{"compound": "V₅S₄", "space_group": "I4/m", "system": "I at the S position, 1 in 12", "method": "PBEsol", "density of states within about 0.4 eV of the Fermi energy [states/eV per atom]": 0.669}
{"compound": "Y₄SnC₂Bi", "space_group": "P6̄m2", "system": "neutral C monovacancy, 32-atom cell, from the pure elements", "method": "HSE06", "remark": "doubtful: it includes the strain energy of another functional's geometry", "ΔE_f [eV]": 1.56}
{"compound": "In4Al3As2Sb5", "space_group": "Cm", "method": "HSEsol", "theoretical HOMO-LUMO energy gap ΔE_HL [eV]": 0.027}
{"compound": "Zn₂HgMgTe₃Se", "space_group": "Cm", "method": "r2SCAN", "mean atomic volume [A^3/atom]": 29.8}
{"compound": "RuNiGaAl", "space_group": "Pmmm", "system": "neutral Ni-on-Al antisite, 32-atom cell", "method": "r2SCAN", "density of states within about 0.4 eV of the Fermi energy [states/eV per atom]": 0.330}
{"compound": "Sn₂Pt", "space_group": "P2₁/c", "system": "(010) surface, 9.9 Å film", "method": "PBEsol", "γ_surf [J/m^2]": 0.95}
{"compound": "Sn₇Ni₃", "space_group": "Im3̄m", "method": "HSE06", "remark": "doubtful", "density of states within about 0.4 eV of the Fermi energy [states/eV per atom]": 0.389}
{"compound": "Hf₈CN₅", "space_group": "Cm", "system": "neutral O interstitial defect, 28-atom cell", "method": "MS-B86bl", "density of states within about 0.4 eV of the Fermi energy [states/eV per atom]": 0.403}
{"compound": "Ir₂MnHf", "space_group": "Fm3̄m", "system": "(110) surface, 4.4 Å film", "method": "r2SCAN+rVV10", "density of states within about 0.2 eV of the Fermi energy [states/eV per atom]": 0.578, "electron spin polarization in an energy window around E_F [%]": 23.06, "max. atomic spin moment m_s [μ_B]": 4.184}
{"compound": "GaZnAg₃Mg", "space_group": "P2₁/m", "system": "neutral Zn on the Ga site, 36-atom cell", "method": "HISS", "density of states within about 0.4 eV of the Fermi energy [states/eV per atom]": 0.224}
{"compound": "zinc tin antimonide", "space_group": "I4̄2d", "system": "Li at the Zn position, 1 in 8", "method": "HSE06", "remark": "doubtful: it includes the strain energy of another functional's geometry", "substitution energy [eV]": 0.29}
{"compound": "aluminum arsenate", "space_group": "P2₁", "method": "AM05", "average electron effective mass [m_0]": 0.62}